Simulation summary

4H-silicon carbide, O–F complex ($\mathrm{O_{i}}$–$\mathrm{F_{C}}$), lowest-energy structure taken separately for each charge | DD-r2SCAN (remark: not checked against measurements) | (+1/0) level relative to the valence band maximum: 2.95 eV | pressure coefficient of the energy separation from the VBM up to the (+1/0) level: 8 meV/GPa | pressure coefficient of E$_{C}$ − ε(+1/0): -5 meV/GPa
vacancy of As beside a vacancy of As in free-standing monolayer arsenene (buckled honeycomb) | r2SCAN+rVV10 (remark: a lower state was found; such values missed their lab check) | (0/-1) level relative to the valence band maximum: 1.67 eV | (0/-1) level's depth below the conduction band minimum: 0.25 eV | ε(0/-1) vs. vacuum: -4.00 eV